DFT results

Within SevenNet-0+D3(BJ) (machine-learned potential), PNO2F6 in Cmmm (at 0.5 GPa) is found to have a volume of 12 Å3/atom.
Ba5Sb2OS in P4/mmm was studied in AM05, where its single-crystal elastic constant C13 equals 20.11 GPa, its single-crystal elastic constant C33 equals 75.23 GPa, its single-crystal elastic constant C44 equals 18.51 GPa, its Poisson's ratio (Voigt–Reuss–Hill average) equals 0.254, its polycrystalline P-wave velocity equals 3.669 km/s and its isotropic aggregate VS equals 2.108 km/s.
Within PBEsol, VMoSi in Ima2 (remark: without LO-TO splitting) is found to have an ω_max(Γ) of 507 1/cm.
Within HSE06, La4As3Sb in Cmmm is found to have a calculated energy band gap of 0.0 eV.